First-principles data

1. Co_4/TiN(111) with 1 ML O in the next-layer N sites and H bonded to 1/3 of the O, most favorable adsorption geometry found, cluster unreacted with the surface: r2SCAN+rVV10 (remark: this method missed its lab check; rests on an intact structure that is metastable against reacting with the surface; an idealized termination) average adatom–adatom binding energy per atom of the cluster, isolated-adatom reference (positive = attractive) 0.86 eV, binding energy of one atom to the rest of the adsorbed cluster, relative to an isolated adatom (positive if bound) 1.41 eV, mean adsorption energy per atom relative to free atoms (positive = exothermic) 2.64 eV, energy to split into supported clusters of 2 and 2 atoms 1.92 eV
2. In_3 on single-layer MoTe2, most favorable adsorption geometry found, cluster unreacted with the surface: rev-vdW-DF2 (remark: the same calculation in r2SCAN+rVV10 missed its lab check; a cluster changed between flat and heaped in this method) average adatom–adatom binding energy per atom of the cluster, isolated-adatom reference (positive = attractive) 0.31 eV, binding energy of one atom to the rest of the adsorbed cluster, relative to an isolated adatom (positive if bound) 0.60 eV, mean adsorption energy per atom relative to free atoms (positive = exothermic) 1.50 eV
3. Mn_3 adsorbed on C54-phase TiSi2(001), clean surface, most favorable adsorption geometry found, cluster unreacted with the surface: RPBE (remark: the same calculation in r2SCAN+rVV10 missed its lab check; rests on an intact structure that is metastable against reacting with the surface; the thin slab distorts; the surface is metastable, as it has a lower form) average adatom–adatom binding energy per atom of the cluster, isolated-adatom reference (positive = attractive) 0.54 eV, binding energy of one atom to the rest of the adsorbed cluster, relative to an isolated adatom (positive if bound) 0.88 eV, mean adsorption energy per atom relative to free atoms (positive = exothermic) 2.71 eV
4. Rh_2 on clean Ge(100)-p(2×2) with buckled dimers, putative ground state, reactive adsorption included: PBEsol (remark: the same calculation in r2SCAN+rVV10 missed its lab check; an atom lies within the surface; the lowest form lies wholly beneath the top layer; it reacts with the surface, and a lower structure may well be missing) average adatom–adatom binding energy per atom of the cluster, isolated-adatom reference (positive = attractive) -0.49 eV, energy per atom relative to the bulk metal -0.14 eV
5. adsorbed magnesium cluster of 2 atoms on clean GaAs(110), most favorable adsorption geometry found, cluster unreacted with the surface: r2SCAN+rVV10 (remark: this method missed its lab check) average adatom–adatom binding energy per atom of the cluster, isolated-adatom reference (positive = attractive) -0.17 eV, binding energy of one atom to the rest of the adsorbed cluster, relative to an isolated adatom (positive if bound) -0.34 eV, energy per atom relative to the bulk metal 0.35 eV, mean adsorption energy per atom relative to free atoms (positive = exothermic) 1.46 eV
6. 3-atom manganese cluster on the bare (0001) face of β-Si3N4, most favorable adsorption geometry found, cluster unreacted with the surface: r2SCAN+rVV10 (remark: this method missed its lab check; the surface is metastable, as it has a lower form) average adatom–adatom binding energy per atom of the cluster, isolated-adatom reference (positive = attractive) -0.43 eV, binding energy of one atom to the rest of the adsorbed cluster, relative to an isolated adatom (positive if bound) 0.07 eV, mean adsorption energy per atom relative to free atoms (positive = exothermic) 4.06 eV
7. adsorbed indium cluster of 3 atoms on clean TiC(100), most favorable adsorption geometry found, cluster unreacted with the surface: PBEsol (remark: the same calculation in r2SCAN+rVV10 missed its lab check) average adatom–adatom binding energy per atom of the cluster, isolated-adatom reference (positive = attractive) 0.26 eV, binding energy of one atom to the rest of the adsorbed cluster, relative to an isolated adatom (positive if bound) 0.60 eV, mean adsorption energy per atom relative to free atoms (positive = exothermic) 2.53 eV
8. Nb_6 on single-layer MoSe2, most favorable adsorption geometry found, cluster unreacted with the surface: HSE06+D3(BJ)//r2SCAN+rVV10 (remark: the same calculation in r2SCAN+rVV10 missed its lab check) average adatom–adatom binding energy per atom of the cluster, isolated-adatom reference (positive = attractive) 2.05 eV, mean adsorption energy per atom relative to free atoms (positive = exothermic) 4.49 eV
9. adsorbed iridium cluster of 3 atoms on clean InP(110), putative ground state, reactive adsorption included: r2SCAN+rVV10 (remark: this method missed its lab check; an atom lies within the surface; it reacts with the surface, and a lower structure may well be missing) average adatom–adatom binding energy per atom of the cluster, isolated-adatom reference (positive = attractive) 0.63 eV, energy per atom relative to the bulk metal 0.61 eV
10. cluster of 5 silver atoms on a silanized, (101)-oriented α-cristobalite SiO2 substrate with 2.4 trimethylsilyloxy and 2.4 OH groups per square nanometre, most favorable adsorption geometry found, cluster unreacted with the surface: PBEsol (remark: the same calculation in r2SCAN+rVV10 missed its lab check; an atom lies within the surface; may include a change of the surface itself; a cluster changed between flat and heaped in this method; the flat form isn't level) average adatom–adatom binding energy per atom of the cluster, isolated-adatom reference (positive = attractive) 1.36 eV, binding energy of one atom to the rest of the adsorbed cluster, relative to an isolated adatom (positive if bound) 1.62 eV
11. a 2-atom Ta cluster on bare Si(100), with buckled dimers (p(2×2)), lowest form found, unreacted with the surface: rev-vdW-DF2 (remark: the same calculation in r2SCAN+rVV10 missed its lab check; may include a change of the surface itself; the intact adatom is only metastable; rests on an intact structure that is metastable against reacting with the surface) average adatom–adatom binding energy per atom of the cluster, isolated-adatom reference (positive = attractive) -0.20 eV, binding energy of one atom to the rest of the adsorbed cluster, relative to an isolated adatom (positive if bound) -0.40 eV
12. adsorbed aluminum cluster of 4 atoms on clean TaC(100), most favorable adsorption geometry found, cluster unreacted with the surface: PBEsol (remark: the same calculation in r2SCAN+rVV10 missed its lab check) average adatom–adatom binding energy per atom of the cluster, isolated-adatom reference (positive = attractive) 0.35 eV, binding energy of one atom to the rest of the adsorbed cluster, relative to an isolated adatom (positive if bound) 0.56 eV, energy per atom relative to the bulk metal 0.08 eV, mean adsorption energy per atom relative to free atoms (positive = exothermic) 3.73 eV, energy to split into supported clusters of 2 and 2 atoms 0.33 eV
13. Ti_4 on single-layer WS2, most favorable adsorption geometry found, cluster unreacted with the surface: PBEsol (remark: the same calculation in r2SCAN+rVV10 missed its lab check; the intact adatom is only metastable) average adatom–adatom binding energy per atom of the cluster, isolated-adatom reference (positive = attractive) 1.57 eV
14. a 5-atom Ti cluster on Ag(111), lowest form found, unreacted with the surface: RPBE (remark: the same calculation in r2SCAN+rVV10 missed its lab check) average adatom–adatom binding energy per atom of the cluster, isolated-adatom reference (positive = attractive) 1.24 eV, binding energy of one atom to the rest of the adsorbed cluster, relative to an isolated adatom (positive if bound) 1.83 eV, energy per atom relative to the bulk metal 1.43 eV, mean adsorption energy per atom relative to free atoms (positive = exothermic) 3.39 eV, energy to split into supported clusters of 3 and 2 atoms 1.90 eV
15. Fe_2 cluster on a 1T-HfS2 monolayer, most favorable adsorption geometry found, cluster unreacted with the surface: rev-vdW-DF2 (remark: the same calculation in r2SCAN+rVV10 missed its lab check; rests on an intact structure that is metastable against reacting with the surface) average adatom–adatom binding energy per atom of the cluster, isolated-adatom reference (positive = attractive) -0.45 eV, binding energy of one atom to the rest of the adsorbed cluster, relative to an isolated adatom (positive if bound) -0.89 eV, energy per atom relative to the bulk metal 1.59 eV, mean adsorption energy per atom relative to free atoms (positive = exothermic) 3.44 eV
16. Ti_2 cluster on H-terminated 4H-SiC(0001) (one H per top-layer Si atom), putative ground state, reactive adsorption included: rev-vdW-DF2 (remark: the same calculation in r2SCAN+rVV10 missed its lab check; it reacts with the surface, and a lower structure may well be missing) average adatom–adatom binding energy per atom of the cluster, isolated-adatom reference (positive = attractive) 1.18 eV
17. Sn_5 cluster on a 1T-SnS2 monolayer, most favorable adsorption geometry found, cluster unreacted with the surface: rev-vdW-DF2 (remark: the same calculation in r2SCAN+rVV10 missed its lab check) average adatom–adatom binding energy per atom of the cluster, isolated-adatom reference (positive = attractive) 0.03 eV, binding energy of one atom to the rest of the adsorbed cluster, relative to an isolated adatom (positive if bound) -0.04 eV, energy to split into supported clusters of 3 and 2 atoms 0.41 eV
18. Mn_6/θ-TaN(0001)-Ta (clean surface, Ta-terminated), most favorable adsorption geometry found, cluster unreacted with the surface: r2SCAN+rVV10 (remark: this method missed its lab check; a larger cell may hold a lower, longer shape; the program warned about an electronic state; the slab's magnetism may be an artefact; a cluster changed between flat and heaped in this method; its magnetic state differs between methods) average adatom–adatom binding energy per atom of the cluster, isolated-adatom reference (positive = attractive) 0.07 eV, binding energy of one atom to the rest of the adsorbed cluster, relative to an isolated adatom (positive if bound) 0.46 eV, mean adsorption energy per atom relative to free atoms (positive = exothermic) 3.67 eV, energy to split into supported clusters of 4 and 2 atoms 0.92 eV, energy to split into supported clusters of 3 and 3 atoms 0.17 eV
19. Ti_2 cluster on the clean m-HfO2(-111) surface, most favorable adsorption geometry found, cluster unreacted with the surface: r2SCAN+rVV10 (remark: this method missed its lab check; rests on an intact structure that is metastable against reacting with the surface) average adatom–adatom binding energy per atom of the cluster, isolated-adatom reference (positive = attractive) 0.42 eV, binding energy of one atom to the rest of the adsorbed cluster, relative to an isolated adatom (positive if bound) 0.83 eV, energy per atom relative to the bulk metal 1.67 eV, mean adsorption energy per atom relative to free atoms (positive = exothermic) 3.20 eV
20. a 3-atom Pd cluster on bare wurtzite ZnO(10-10), lowest form found, unreacted with the surface: PBEsol (remark: the same calculation in r2SCAN+rVV10 missed its lab check) average adatom–adatom binding energy per atom of the cluster, isolated-adatom reference (positive = attractive) 0.71 eV, binding energy of one atom to the rest of the adsorbed cluster, relative to an isolated adatom (positive if bound) 1.49 eV, energy per atom relative to the bulk metal 1.67 eV, mean adsorption energy per atom relative to free atoms (positive = exothermic) 2.77 eV
21. Sn_n (n = 4) on O-precovered W(110) (½ ML O in threefold hollows, 2×1 periodicity), most favorable adsorption geometry found, cluster unreacted with the surface: r2SCAN+rVV10 (remark: this method missed its lab check; a larger cell may hold a lower, longer shape; the flat form isn't level) average adatom–adatom binding energy per atom of the cluster, isolated-adatom reference (positive = attractive) -0.07 eV, binding energy of one atom to the rest of the adsorbed cluster, relative to an isolated adatom (positive if bound) -0.30 eV, mean adsorption energy per atom relative to free atoms (positive = exothermic) 3.51 eV, energy to split into supported clusters of 2 and 2 atoms -0.34 eV
22. a 4-atom Bi cluster on bare GaN(10-10), lowest form found, unreacted with the surface: rev-vdW-DF2 (remark: the same calculation in r2SCAN+rVV10 missed its lab check) average adatom–adatom binding energy per atom of the cluster, isolated-adatom reference (positive = attractive) 0.92 eV, binding energy of one atom to the rest of the adsorbed cluster, relative to an isolated adatom (positive if bound) 1.75 eV, mean adsorption energy per atom relative to free atoms (positive = exothermic) 3.19 eV, energy to split into supported clusters of 2 and 2 atoms 0.75 eV
23. a 6-atom Ag cluster on Mo(110), with half a layer of O in threefold hollows (2×1), lowest form found, unreacted with the surface: RPBE (remark: the same calculation in r2SCAN+rVV10 missed its lab check; a larger cell may hold a lower, longer shape) average adatom–adatom binding energy per atom of the cluster, isolated-adatom reference (positive = attractive) 0.06 eV, binding energy of one atom to the rest of the adsorbed cluster, relative to an isolated adatom (positive if bound) -0.12 eV, energy per atom relative to the bulk metal 0.46 eV, mean adsorption energy per atom relative to free atoms (positive = exothermic) 1.56 eV, energy to split into supported clusters of 3 and 3 atoms -0.38 eV
24. adsorbed tantalum cluster of 3 atoms on clean RuO2(110), putative ground state, reactive adsorption included: RPBE (remark: the same calculation in r2SCAN+rVV10 missed its lab check; an atom lies within the surface; it reacts with the surface, and a lower structure may well be missing; the slab's magnetism may be an artefact) average adatom–adatom binding energy per atom of the cluster, isolated-adatom reference (positive = attractive) 0.00 eV
25. a 5-atom Fe cluster on bare rutile TiO2(110), lowest form found, unreacted with the surface: r2SCAN+rVV10 (remark: this method missed its lab check; depends on the slab's thickness) average adatom–adatom binding energy per atom of the cluster, isolated-adatom reference (positive = attractive) 0.59 eV, binding energy of one atom to the rest of the adsorbed cluster, relative to an isolated adatom (positive if bound) 0.98 eV, energy per atom relative to the bulk metal 1.47 eV, mean adsorption energy per atom relative to free atoms (positive = exothermic) 3.42 eV, energy to split into supported clusters of 3 and 2 atoms 1.18 eV
26. Ti_3 on single-layer MoS2, most favorable adsorption geometry found, cluster unreacted with the surface: PBEsol (remark: the same calculation in r2SCAN+rVV10 missed its lab check; the intact adatom is only metastable; rests on an intact structure that is metastable against reacting with the surface) average adatom–adatom binding energy per atom of the cluster, isolated-adatom reference (positive = attractive) 1.39 eV, binding energy of one atom to the rest of the adsorbed cluster, relative to an isolated adatom (positive if bound) 2.98 eV
27. a 4-atom Mg cluster on monolayer h-BN, lowest form found, unreacted with the surface: r2SCAN+rVV10 (remark: this method missed its lab check; a larger cell may hold a lower, longer shape) average adatom–adatom binding energy per atom of the cluster, isolated-adatom reference (positive = attractive) 0.40 eV, binding energy of one atom to the rest of the adsorbed cluster, relative to an isolated adatom (positive if bound) 0.96 eV, energy per atom relative to the bulk metal 1.28 eV, mean adsorption energy per atom relative to free atoms (positive = exothermic) 0.54 eV, energy to split into supported clusters of 2 and 2 atoms 1.31 eV
28. adsorbed tantalum cluster of 2 atoms on clean ZrN(100), most favorable adsorption geometry found, cluster unreacted with the surface: RPBE (remark: the same calculation in r2SCAN+rVV10 missed its lab check) average adatom–adatom binding energy per atom of the cluster, isolated-adatom reference (positive = attractive) 1.08 eV, binding energy of one atom to the rest of the adsorbed cluster, relative to an isolated adatom (positive if bound) 2.16 eV, energy per atom relative to the bulk metal 2.42 eV, mean adsorption energy per atom relative to free atoms (positive = exothermic) 5.06 eV